Computed values

r²SCAN+rVV10 run on a shorted capacitor of wurtzite Al0.67Sc0.33N (0001) between Ti-ended TiN(111) electrodes, 8 cation planes thick, ordered alloy with zigzag chains of the rarer cation, rock-salt TiN strained to fit the film, single domain, with Mg in place of all the outermost cations at its top interface, polarized toward the top interface (remark: not checked against measurements; the electrode is strained by up to 5.6%; an interface reacted) finished: zero-field P_z of the mid-film structure (layered hexagonal reference) = 109.0 μC/cm², D (mid-film) = 111.0 μC/cm², relative change in out-of-plane lattice spacing from bulk to film center at the same in-plane lattice = 0.4 %
r2SCAN meta-GGA run on O substituting for N at the Σ7 (21-30) twin boundary in WC-type TaN, substituting for N 1.0 Å from the boundary plane, one solute atom per 0.90 nm² (remark: not checked against measurements) finished: segregation energy from substitutional solution in the TaN bulk (negative when the solute is bound) = -1.36 eV
r²SCAN+rVV10 run on (101) facet of monoclinic HfO2 (space group P21/c), with water at a chemical potential of -1.0 eV from a free molecule's energy at 0 K, lowest termination found (remark: not checked against measurements) finished: water uptake per unit area = 7.3 H2O per nm²
r2SCAN meta-GGA run on indium phosphide in F-43m, ordered alloy with Si substituting for 1 of 8 In atoms, neutral In7SiP8 cell of symmetry F-43m, in shear on (111) along [11-2], other stresses relaxed finished: interatomic distance of the most elongated In-P neighbor pair at 37.1% applied shear strain = 2.768 Å, interatomic distance of the most elongated In-P neighbor pair at 38.5% applied shear strain = 2.791 Å, interatomic distance of the most elongated In-P neighbor pair at 39.4% applied shear strain = 2.810 Å
r2SCAN meta-GGA run on alpha-aluminum oxide in R-3c, Y at the Al position paired with Mg at the Al position (Y_Al–Mg_Al), charge -1 finished: Bader charge of one Al atom 2.9 Å from the defect center = 2.51 e, Bader charge of one O atom 3.0 Å from the defect center = -1.65 e, Bader charge of one O atom 3.1 Å from the defect center = -1.63 e, Bader charge of one O atom 3.2 Å from the defect center = -1.65 e, Bader charge of one O atom 3.4 Å from the defect center = -1.61 e, Al Bader charge (mean of 2 atoms, 3.6 Å from defect centre) = 2.51 e
binary-encounter-Bethe (BEB) theory on G0W0 levels//ωB97X-D3(BJ) run on gaseous AsO(OH)2, name: dihydroxooxoarsenic (remark: this method missed its lab check) finished: peak total electron-impact ionisation cross-section = 8.77 Å²
rev-vdW-DF2//r²SCAN+rVV10 run on α-cristobalite SiO2(101) with a single-silanol surface concentration of 4.9 × 10¹⁴ cm⁻², reaction O-In(NMe2)2* + H2O → O-In(NMe2)(OH)* + HNMe2 (co-reactant's ligand exchange; following O-H* + In(NMe2)3 → O-In(NMe2)2* + HNMe2; the grafted In is bonded to one O and one OH of the surface), 1.63 nm² cell (remark: r2SCAN+rVV10 missed its lab check on barriers; a barrierless path may exist; a lower path may exist; the starting surface has a lower form) finished: activation energy from the adsorbed state = 0.23 eV, saddle-point energy relative to the reactant asymptote = -0.52 eV, transition-state energy relative to the adsorbed products = 0.38 eV, overall activation energy (maximum energy increase from any state to any later state, including desorption) = 0.77 eV
RPBE//rev-vdW-DF2 run on reaction Sc(CH3C(O)CHC(CH2)O)* → Sc* + CH3C(O)CHC(CH2)O* on Sc/Si-terminated ScSi(010) (axes c < a < b) (remark: the saddle has no imaginary mode on a rigid slab) finished: activation barrier relative to the adsorbed reactant = 1.51 eV
HSE06 on r²SCAN geometries run on a-In–Ga–Zn–O with cation ratio In:Ga:Zn = 4:1:1, 12 Zn atoms, defect-free, quenched sample 7 (remark: such values missed their lab check; a learned potential made the glass) finished: mean absolute C_Q(⁶⁷Zn) (all sites) = 22.5 MHz, mean absolute ⁶⁷Zn quadrupolar coupling constant C_Q over the 8 sites coordinated by 4 O atoms = 22.0 MHz, mean absolute ⁶⁷Zn quadrupolar coupling constant C_Q over the 3 sites coordinated by 5 O atoms = 15.6 MHz
PBEsol with a finer k-mesh on r²SCAN+rVV10 geometries run on short-circuited TiB2(0001)/HfO2(001)/TiB2(0001) capacitor with a polar Pca2_1 film and B-terminated electrodes, 8 cation planes thick, AlB2-type TiB2 strained to fit the film, abrupt single-domain model, polarization counted from cubic fluorite (remark: the same calculation in HSE06 missed its lab check) finished: hole Schottky barrier height with polarization pointing toward the interface = 1.59 eV
HSE06 on r²SCAN geometries run on a-In–Ga–Zn–O with cation ratio In:Ga:Zn = 2:3:1, O atom (bonded to 3 Ga at 1.85 to 1.94 Å), defect-free, quenched sample 8 (remark: such values missed their lab check; a learned potential made the glass) finished: nuclear quadrupole coupling constant C_Q of ¹⁷O = 4.24 MHz
r²SCAN-D4/SMD//B3LYP-D4 run on water-induced Si–Cl bond scission in the Si(SiH3)3–Cl cluster model of post-halogen-etch Si in aqueous media, 1 further explicit water, in pure water, direct path with no adduct (remark: this method missed its lab check) finished: Gibbs free energy of the reactant complex relative to the separated reactants at 25 °C = 22.9 kJ mol⁻¹, ΔG of the product complex vs. separated reactants (25 °C) = 26.0 kJ mol⁻¹
PBEsol on rescaled r²SCAN geometries run on tantalum disilicide in P6_222, freestanding 1.61 nm thick membrane with (10-10) surface orientation, made, 23 atomic layers, both faces Si-terminated and cut 0.66 Å above the next Si layer, 300 K, current along [0001] (remark: not checked against measurements) finished: ballistic conductance normalised to width = 5.98 G₀/nm, area-normalized ballistic conductance = 0.289 ×10¹⁵ S/m², specific ballistic conductance (G/A) divided by its bulk value = 0.839, (σ/τ)/(σ/τ)_bulk at equal constant τ = 0.296
r2SCAN meta-GGA run on C at the Σ11 (113)[1-10] symmetric tilt grain boundary of fcc Au, one solute atom per 0.71 nm² (remark: only its sign was checked against measurements) finished: change in ideal work of separation per segregant atom, Rice-Wang thermodynamic model, segregant at its most favourable site on either fracture surface (negative if embrittling) = -0.68 eV, areal change in separation energy caused by the solute, for the most favorable site on either fracture surface = -0.15 J m-2
optB88-vdW//rev-vdW-DF2 run on CH2N adsorbed on the Si-terminated Mo3Si(110) surface precovered with 17.7 Si atoms/nm², 1.35 nm² cell (remark: the same calculation in rev-vdW-DF2 missed its lab check on clean surfaces; the surface itself rearranges; the layer rearranges into a higher form than its reference, and a lower one may exist; the search may have missed a lower arrangement of the layer) finished: ΔE_f (vs. CH4(g), NH3(g), H2(g)) = 0.78 eV, ΔE_ads relative to the clean surface (positive = weaker adsorption) = -0.14 eV
ωB97X-D3(BJ) run on vapor-phase oxidative addition (OA) step Ru(CH2CHCH2)2 + Si2H6 → Ru(CH2CHCH2)2(SiH3)2 finished: Hirshfeld atomic charge q(Ru) in the product = 0.28 e
optB86b-vdW on r²SCAN geometries run on niobium disilicide in P6_222, Fe at an interstitial site (Fe_i) finished: Fe site moment, m(Fe) = 0 μB
GGA-PBEsol run on Si(001)-(2×1) with its outermost layer of Ge, otherwise H-terminated, band of the twist of SiH2 bonded to two Ge (one mode per cell) at the reacting site before the step SiH2* → Si* + H2(g) (bridging the two atoms of one dimer (Ge and Ge)), 2.4 nm² cell finished: harmonic vibrational wavenumber ν̃ = 527 1/cm
r²SCAN+rVV10 with PBEsol's Born charges and ε∞ run on (La, Sc) co-substituted perovskite CaTiO3 (4 La on Ca sites and 4 Sc on Ti sites per 8 formula units), one quasi-random cell, stress-free, space group P1, pseudocubic axes a ≤ b ≤ c, single domain at 0 K and fixed strain (remark: this method missed its lab check; the perovskite cell's tilts and polarity may come from its cation order; functionals disagree over twofold along one direction; the cell is polar, so this may be a frozen ferroelectric's response; r2SCAN+rVV10 overestimates undoped CaTiO3's permittivity) finished: isotropic average of the static dielectric tensor = 89.7, static k-value in the a direction = 66.9, static dielectric constant along b = 43.8, static dielectric constant along c = 158
LDA on r²SCAN+rVV10 geometries run on a shorted capacitor of polar (Pca21) HfO2 (001) between Zr(0001) electrodes, 8 cation planes thick, hcp Zr strained to fit the film, abrupt single-domain model, polarization counted from cubic fluorite (remark: not checked against measurements; the electrode is strained by up to 7.1%; an electrode reconstructed) finished: out-of-plane electric field in the film (negative when opposite to the polarization) = 1.5 MV/cm
PBEsol on HSE06 geometries run on HfZrO4 in Pc, Al on Zr's site next to Al on Zr's site, polar orthorhombic phase, Hf and Zr in alternate (001) planes, charge -1, spin 1/2, about C1 symmetry, nucleus: Al with 5 O at 1.86 to 2.20 Å, part of the defect, 2.74 Å from the atom with the most spin (remark: this charge is never the stable one; the isotropic part lacks core polarization) finished: a_iso(²⁷Al) = -4.23 MHz, ²⁷Al dipolar hyperfine coupling b (A_∥ = a_iso + 2b) = 0.51 MHz
HSE06 hybrid DFT run on trigonal yttrium oxyfluoride, Se at the O position (Se_O) finished: Se–O nearest-neighbour bond length for charge +6 = 1.70 Å, off-centre displacement of the Se atom at charge +6 = 2.24 Å, Se–O nearest-neighbour bond length for charge +4 = 1.82 Å, off-centre displacement of the Se atom at charge +4 = 1.95 Å, Se–O nearest-neighbour bond length for charge +2 = 1.83 Å, off-centre displacement of the Se atom at charge +2 = 0.39 Å
RPBE ΔSCF on r²SCAN+rVV10 geometries run on clean W(110) surface, surface W atom (bonded to 10 W, and to Ru of the adsorbate; 0.1 Å above the adsorbate-free surface's top heavy atom) beside the adsorbed product of the step Ru(dmbd)(CO)3 → Ru(dmbd)(CO)2* + CO* (dmbd = 2,3-dimethylbutadiene), coverage 0.88 per nm² (remark: its lab check passed, but had no case like this; the product may have lower forms) finished: E_B(W 4f7/2) (E_F = 0, calibrated to one experimental line) = 31.42 eV, W 4f7/2 relative binding energy (substrate line set to zero) = 0.03 eV
optB88-vdW//rev-vdW-DF2 run on CH3CH2CH3 adsorbed on Al/Cu-terminated η2-CuAl(001) (axes b < c < a) (remark: the same calculation in rev-vdW-DF2 missed its lab check) finished: ΔE_ads (negative for stable adsorption) = -0.38 eV, ΔE_f [CH4(g)/H2(g) reference] = 0.96 eV